DFT results

Mg4P6As12S in I-43m / MS1 / ΔHf: 0.0 eV atom⁻¹
ordered Sn0.375Si0.125Ge0.5 in Cm, +3% axial strain in the [001] direction / DFT (r2SCAN) / density of states within about 0.2 eV of the Fermi energy: 0.082 states/eV per atom / strain-induced change in total energy: 6.565 meV atom⁻¹ / applied uniaxial stress (σ > 0 for tension): 2.601 GPa
ordered Ga0.2Al0.8P in I-4, (110) in-plane biaxial strain of -0.5% / DFT (r2SCAN) / static relative permittivity: 10
Ga3TiV2 in Cmmm, -1.2% axial strain in the [010] direction / DFT (r2SCAN) / wavenumber of the lowest-lying optical phonon at the Brillouin zone centre (negative if imaginary): 173.5 1/cm